Computed values

Crystal; Space group; Method; Volume [A^3/atom]
zinc titanium oxide Zn3TiO5; Pca21; r2SCAN; 11